formula; case; functional; remark; minimum bond length at the Al atom (Al–N bond) [Å]; QTAIM atomic charge of Al [e]
Al in place of Ti in the a-SiO₂ stack between TiN(001) electrodes, with an added 1.7 O/nm²; electrode surface layer at interface 1, local coordination 5×N, areal concentration 8.6×10¹³ cm⁻²; r2SCAN; one site in one model; 1.98; 2.51